Simulation summary

* MoCl5 on clean Pd(111), associative (non-dissociative) adsorption at 0.95 nm⁻²: rev-vdW-DF2 shortest adsorbate–surface Mo–Pd distance 2.66 Å